Simulation summary

Compound  Space group  Case  Theory  Remark  Result
TiSi7C8  Cm  neutral Ti interstitial, 64-atom cell, from the pure elements  r²SCAN+D3(BJ)-ATM  doubtful: the cell isn't fully relaxed  E_form 4.7 eV
tin zirconium oxide SnZrO3  R-3  2D sheet, 1-layer  DFT-HSE06  -  CBM depth below vacuum 2.0 eV
Au2V4CN (10-10) surface  P-3m1  12.6 Å thick film  DFT-PBEsol  -  DOS within ~0.2 eV of EF 0.832 states/eV per atom
Sc2PtSn  P4/mmm  (110) surface, 4.6 Å film  DFT-r2SCAN  -  E_vac − EF 3.8 eV
Sr2ZnNSb  P21/m  Cd substituting for Zn, 1 in 8  r²SCANh  -  theoretical width of the largest electronic gap close to EF 1.179 eV; theoretical energy of the lowest unoccupied state relative to the highest occupied state 1.179 eV
Ti4MoNi intermetallic  P4/mmm  Mo_Ti× (next to 4 Mo, 1 Ni and 9 Ti), 24-site supercell, all Δμ = 0 relative to the elemental phases  DFT-PBEsol  -  E_form -0.4 eV
LaHCl2  P63/mmc  neutral La vacancy, 32-atom cell  r²SCAN+D3(BJ)  -  average outward relaxation of the first-neighbor shell around the defect -0.604 Å; maximum host-atom displacement 2.340 Å
NbS2H  R3m  -  DFT (LDA)  -  elastic stiffness constant C13 12.20 GPa; elastic stiffness constant C33 52.07 GPa; elastic stiffness constant C44 19.49 GPa; ν_VRH 0.225
Ti15FeIn8N8  P3m1  -  DFT-PBEsol  -  DOS within ~0.4 eV of EF 0.543 states/eV per atom; spin polarization around the Fermi energy -5.24 %; highest spin moment of any atom 2.183 μ_B
silver aluminum telluride AgAl2Te4  P-42m  Te_i×, 28 atoms/cell  DFT-r2SCAN  -  maximum host-atom displacement 3.882 Å
cadmium mercury telluride Cd2HgTe3  C2  Hg_Te× (3-fold site), 24-site supercell, all Δμ = 0 relative to the elemental phases  PET-OMAD-S+D3(BJ) (machine-learned potential)  -  E_form 1.1 eV
Y2Pd2In intermetallic  P4/mbm  (100) face, 7.7 Å thick film  DFT-HSE06  -  E_vac − EF 3.0 eV